DFT (r2SCAN) gives NbCoP2 (space group Pnma) a C_abs/V of a small sphere in water (400–700 nm) of 11 μm²/μm³ and a C_abs/V of a small sphere in water (700–1350 nm) of 5.8 μm²/μm³.

DFT (r2SCAN) predicts that HfIr₃Ti₂ (space group P4/mmm, no. 123) has a total DOS at the Fermi energy calculated with SOC of 0.69 per eV per atom and a binding energy per atom relative to free atoms (SOC included) of 6.69 eV/atom.

DFT (r2SCAN) gives 119Sn Mössbauer spectroscopy of AgMg₃Sn₄Sr₂ (space group P4̄m2, no. 115) an average isomer shift relative to CaSnO₃ or SnO₂ of 2.05 mm/s.

DFT (r2SCAN) gives MgIrGa5 (space group P4/mmm) a C_abs/V of a small sphere in water (400–700 nm) of 11 μm²/μm³ and a C_abs/V of a small sphere in water (700–1350 nm) of 3.6 μm²/μm³.

DFT (r2SCAN) predicts that Mn2Pd6Pt (space group C2/m) has a number of electrons in occupied 3d states per Mn atom of 5.4, a band center ε_3d − EF of occupied Mn states of -2.99 eV, a number of electrons in occupied 4d states per Pd atom of 9.3, a band center ε_4d − EF of occupied Pd states of -2.65 eV, a number of electrons in occupied 5d states per Pt atom of 9.1 and a band center ε_5d − EF of occupied Pt states of -3.07 eV.

DFT (r2SCAN) gives Al₂Y₃Zn (space group P4/mmm, no. 123) a closest Y–Zn contact distance of 3.07 Å and a closest Y–Al contact distance of 3.12 Å.

r²SCAN+rVV10 shifted to the HSE06 gap predicts that C₁₆H₁₆N₂OS (space group P1̄, no. 2) has a direct-transition absorption onset at α = 1 × 10⁴ cm⁻¹ of 3.50 eV, a computed absorption edge offset above Eg of 0.22 eV, a direct-transition absorption onset at α = 10 × 10⁴ cm⁻¹ of 3.59 eV, a direct absorption coefficient at 589 nm of 0.00 per μm and a maximum theoretical PV efficiency for a 0.5-micrometer-thick absorber (direct absorption only) of 1.2 %.

r²SCAN+rVV10 predicts that Ba₂Bi₂Sr (space group Cmc2₁, no. 36) has a conduction-band effective mass along a of 0.20 m0, an electron mass parallel to the c-axis of 0.58 m0 and an effective mass of electrons along the crystallographic b axis of 0.71 m0.